First-principles data

Calculations on orthorhombic MoBiN₃ (space group Cmcm) (lattice parameters set to YMoN₃ values) with DFT (PBEsol) (remark: without LO-TO splitting) yield a top optical phonon of 885 cm⁻¹. Calculations on Ir4Ga3Al (space group P4/mmm) with PET-OMat-S (machine-learned potential) yield an energy of formation of -0.52 eV per atom. Calculations on tetragonal Al₃PAs₂ (space group I4̄m2) with DFT-LDA yield a volume of 21.6 Å³ per atom. With r2SCAN meta-GGA, we obtain for tetragonal AgZn₃Ca₈ (space group P422) a volume of 31.0 Å³ per atom.